First-principles data

1. NaH5P2O6 in Cc, no. 9: r2SCAN shifted to the HSE06 gap lowest photon energy with direct absorption coefficient α_dir ≥ 1 μm⁻¹ 8.12 eV, calculated excess of the optical onset over the energy gap 0.03 eV, lowest photon energy with direct absorption coefficient α_dir ≥ 10 μm⁻¹ 8.76 eV, direct optical absorption coefficient α at λ = 589 nm 0.00 per μm, ideal PCE at 0.5 μm absorber thickness (direct transitions only) 0.0 %
2. RaBAsO5 in P3_121, no. 152: r2SCAN shifted to the HSE06 gap lowest photon energy with direct absorption coefficient α_dir ≥ 1 μm⁻¹ 6.36 eV, calculated excess of the optical onset over the energy gap 0.66 eV, lowest photon energy with direct absorption coefficient α_dir ≥ 10 μm⁻¹ 7.16 eV, direct optical absorption coefficient α at λ = 589 nm 0.00 per μm, ideal PCE at 0.5 μm absorber thickness (direct transitions only) 0.0 %
3. Rb3NaZn2F8 in P-3m1, no. 164: r2SCAN shifted to the HSE06 gap lowest photon energy with direct absorption coefficient α_dir ≥ 1 μm⁻¹ 7.19 eV, calculated excess of the optical onset over the energy gap 0.03 eV, lowest photon energy with direct absorption coefficient α_dir ≥ 10 μm⁻¹ 8.65 eV, direct optical absorption coefficient α at λ = 589 nm 0.00 per μm, ideal PCE at 0.5 μm absorber thickness (direct transitions only) 0.0 %
4. calcium zirconium trioxide in Pnma, no. 62: r2SCAN shifted to the HSE06 gap lowest photon energy with direct absorption coefficient α_dir ≥ 1 μm⁻¹ 5.43 eV, calculated excess of the optical onset over the energy gap 0.21 eV, lowest photon energy with direct absorption coefficient α_dir ≥ 10 μm⁻¹ 5.73 eV, direct optical absorption coefficient α at λ = 589 nm 0.00 per μm, ideal PCE at 0.5 μm absorber thickness (direct transitions only) 0.0 %
5. Pd(SO4)2·2H2O in P2_1/c, no. 14: r2SCAN+rVV10 shifted to the HSE06 gap lowest photon energy with direct absorption coefficient α_dir ≥ 1 μm⁻¹ 3.04 eV, calculated excess of the optical onset over the energy gap 0.03 eV, lowest photon energy with direct absorption coefficient α_dir ≥ 10 μm⁻¹ 3.27 eV, direct optical absorption coefficient α at λ = 589 nm 0.00 per μm, ideal PCE at 0.5 μm absorber thickness (direct transitions only) 4.1 %
6. monoclinic perovskite bismuth scandium oxide: r2SCAN shifted to the HSE06 gap lowest photon energy with direct absorption coefficient α_dir ≥ 1 μm⁻¹ 4.07 eV, calculated excess of the optical onset over the energy gap 0.18 eV, lowest photon energy with direct absorption coefficient α_dir ≥ 10 μm⁻¹ 4.62 eV, direct optical absorption coefficient α at λ = 589 nm 0.00 per μm, ideal PCE at 0.5 μm absorber thickness (direct transitions only) 0.0 %
7. C12H36AgBiI12N4 in P-1, no. 2: r2SCAN+rVV10 shifted to the HSE06 gap lowest photon energy with direct absorption coefficient α_dir ≥ 1 μm⁻¹ 2.92 eV, calculated excess of the optical onset over the energy gap 0.00 eV, lowest photon energy with direct absorption coefficient α_dir ≥ 10 μm⁻¹ 3.16 eV, direct optical absorption coefficient α at λ = 589 nm 0.00 per μm, ideal PCE at 0.5 μm absorber thickness (direct transitions only) 5.5 %
8. K3NaHf2Se6 in C2/m: r2SCAN+rVV10 shifted to the HSE06 gap lowest photon energy with direct absorption coefficient α_dir ≥ 1 μm⁻¹ 3.01 eV, calculated excess of the optical onset over the energy gap 0.42 eV, lowest photon energy with direct absorption coefficient α_dir ≥ 10 μm⁻¹ 3.08 eV, direct optical absorption coefficient α at λ = 589 nm 0.00 per μm, ideal PCE at 0.5 μm absorber thickness (direct transitions only) 4.0 %
9. SrLa5F17 in Cm, no. 8: r2SCAN shifted to the HSE06 gap lowest photon energy with direct absorption coefficient α_dir ≥ 1 μm⁻¹ 9.01 eV, calculated excess of the optical onset over the energy gap 0.13 eV, lowest photon energy with direct absorption coefficient α_dir ≥ 10 μm⁻¹ 9.21 eV, direct optical absorption coefficient α at λ = 589 nm 0.00 per μm, ideal PCE at 0.5 μm absorber thickness (direct transitions only) 0.0 %
10. LiCoRhF6 in P4_2nm, no. 102: r2SCAN+U shifted to the HSE06 gap lowest photon energy with direct absorption coefficient α_dir ≥ 1 μm⁻¹ 4.09 eV, calculated excess of the optical onset over the energy gap 0.13 eV, lowest photon energy with direct absorption coefficient α_dir ≥ 10 μm⁻¹ 4.67 eV, direct optical absorption coefficient α at λ = 589 nm 0.00 per μm, ideal PCE at 0.5 μm absorber thickness (direct transitions only) 0.0 %
11. RbNaPuF6 in P-31c, no. 163: r2SCAN shifted to the HSE06 gap lowest photon energy with direct absorption coefficient α_dir ≥ 1 μm⁻¹ 6.89 eV, calculated excess of the optical onset over the energy gap 2.93 eV, lowest photon energy with direct absorption coefficient α_dir ≥ 10 μm⁻¹ 7.46 eV, direct optical absorption coefficient α at λ = 589 nm 0.00 per μm, ideal PCE at 0.5 μm absorber thickness (direct transitions only) 0.0 %
12. NaSr3BiO6 in R-3c, no. 167: r2SCAN shifted to the HSE06 gap lowest photon energy with direct absorption coefficient α_dir ≥ 1 μm⁻¹ 3.87 eV, calculated excess of the optical onset over the energy gap 0.34 eV, lowest photon energy with direct absorption coefficient α_dir ≥ 10 μm⁻¹ 4.27 eV, direct optical absorption coefficient α at λ = 589 nm 0.00 per μm, ideal PCE at 0.5 μm absorber thickness (direct transitions only) 0.2 %
13. Sr2AgZnF8 in P-1, no. 2: r2SCAN shifted to the HSE06 gap lowest photon energy with direct absorption coefficient α_dir ≥ 1 μm⁻¹ 3.74 eV, calculated excess of the optical onset over the energy gap 0.68 eV, lowest photon energy with direct absorption coefficient α_dir ≥ 10 μm⁻¹ 5.00 eV, direct optical absorption coefficient α at λ = 589 nm 0.00 per μm, ideal PCE at 0.5 μm absorber thickness (direct transitions only) 0.3 %
14. K3InBr4 in I4/mmm, no. 139: r2SCAN+rVV10 shifted to the HSE06 gap lowest photon energy with direct absorption coefficient α_dir ≥ 1 μm⁻¹ 3.00 eV, calculated excess of the optical onset over the energy gap 0.02 eV, lowest photon energy with direct absorption coefficient α_dir ≥ 10 μm⁻¹ 3.20 eV, direct optical absorption coefficient α at λ = 589 nm 0.00 per μm, ideal PCE at 0.5 μm absorber thickness (direct transitions only) 4.5 %
15. Li2SeCl6 in R-3, no. 148: r2SCAN+rVV10 shifted to the HSE06 gap lowest photon energy with direct absorption coefficient α_dir ≥ 1 μm⁻¹ 3.92 eV, calculated excess of the optical onset over the energy gap 0.07 eV, lowest photon energy with direct absorption coefficient α_dir ≥ 10 μm⁻¹ 3.92 eV, direct optical absorption coefficient α at λ = 589 nm 0.00 per μm, ideal PCE at 0.5 μm absorber thickness (direct transitions only) 0.1 %
16. CsLiZnCl4 in P2_1/m, no. 11: r2SCAN+rVV10 shifted to the HSE06 gap lowest photon energy with direct absorption coefficient α_dir ≥ 1 μm⁻¹ 6.11 eV, calculated excess of the optical onset over the energy gap 0.26 eV, lowest photon energy with direct absorption coefficient α_dir ≥ 10 μm⁻¹ 6.91 eV, direct optical absorption coefficient α at λ = 589 nm 0.00 per μm, ideal PCE at 0.5 μm absorber thickness (direct transitions only) 0.0 %
17. CsNi(CN)2Br in I4/mmm, no. 139: r2SCAN shifted to the HSE06 gap lowest photon energy with direct absorption coefficient α_dir ≥ 1 μm⁻¹ 3.86 eV, calculated excess of the optical onset over the energy gap 0.23 eV, lowest photon energy with direct absorption coefficient α_dir ≥ 10 μm⁻¹ 3.86 eV, direct optical absorption coefficient α at λ = 589 nm 0.00 per μm, ideal PCE at 0.5 μm absorber thickness (direct transitions only) 0.1 %
18. Cs2SrH2Cl2 in I4/mmm, no. 139: r2SCAN+rVV10 shifted to the HSE06 gap lowest photon energy with direct absorption coefficient α_dir ≥ 1 μm⁻¹ 4.75 eV, calculated excess of the optical onset over the energy gap 0.01 eV, lowest photon energy with direct absorption coefficient α_dir ≥ 10 μm⁻¹ 5.41 eV, direct optical absorption coefficient α at λ = 589 nm 0.00 per μm, ideal PCE at 0.5 μm absorber thickness (direct transitions only) 0.0 %
19. C16H17NO4SZn in P2_1, no. 4: r2SCAN+rVV10 shifted to the HSE06 gap lowest photon energy with direct absorption coefficient α_dir ≥ 1 μm⁻¹ 3.22 eV, calculated excess of the optical onset over the energy gap 0.02 eV, lowest photon energy with direct absorption coefficient α_dir ≥ 10 μm⁻¹ 3.23 eV, direct optical absorption coefficient α at λ = 589 nm 0.00 per μm, ideal PCE at 0.5 μm absorber thickness (direct transitions only) 1.4 %
20. YPuCl6 in C2, no. 5: r2SCAN+rVV10 shifted to the HSE06 gap lowest photon energy with direct absorption coefficient α_dir ≥ 1 μm⁻¹ 3.70 eV, calculated excess of the optical onset over the energy gap 0.14 eV, lowest photon energy with direct absorption coefficient α_dir ≥ 10 μm⁻¹ 6.00 eV, direct optical absorption coefficient α at λ = 589 nm 0.00 per μm, ideal PCE at 0.5 μm absorber thickness (direct transitions only) 0.3 %
21. Mg(BC4N4)2·2H2O in I-42d, no. 122: r2SCAN+rVV10 shifted to the HSE06 gap lowest photon energy with direct absorption coefficient α_dir ≥ 1 μm⁻¹ 7.35 eV, calculated excess of the optical onset over the energy gap 0.05 eV, lowest photon energy with direct absorption coefficient α_dir ≥ 10 μm⁻¹ 8.24 eV, direct optical absorption coefficient α at λ = 589 nm 0.00 per μm, ideal PCE at 0.5 μm absorber thickness (direct transitions only) 0.0 %
22. RbKCdH4 in Cmcm, no. 63: r2SCAN shifted to the HSE06 gap lowest photon energy with direct absorption coefficient α_dir ≥ 1 μm⁻¹ 4.84 eV, calculated excess of the optical onset over the energy gap 0.84 eV, lowest photon energy with direct absorption coefficient α_dir ≥ 10 μm⁻¹ 5.30 eV, direct optical absorption coefficient α at λ = 589 nm 0.00 per μm, ideal PCE at 0.5 μm absorber thickness (direct transitions only) 0.0 %
23. HgAl2O4 in I-4: r2SCAN shifted to the HSE06 gap lowest photon energy with direct absorption coefficient α_dir ≥ 1 μm⁻¹ 3.70 eV, calculated excess of the optical onset over the energy gap 0.69 eV, lowest photon energy with direct absorption coefficient α_dir ≥ 10 μm⁻¹ 4.34 eV, direct optical absorption coefficient α at λ = 589 nm 0.00 per μm, ideal PCE at 0.5 μm absorber thickness (direct transitions only) 0.4 %
24. PbCeTeO6 in P-31c, no. 163: r2SCAN shifted to the HSE06 gap lowest photon energy with direct absorption coefficient α_dir ≥ 1 μm⁻¹ 3.24 eV, calculated excess of the optical onset over the energy gap 0.41 eV, lowest photon energy with direct absorption coefficient α_dir ≥ 10 μm⁻¹ 3.69 eV, direct optical absorption coefficient α at λ = 589 nm 0.00 per μm, ideal PCE at 0.5 μm absorber thickness (direct transitions only) 2.9 %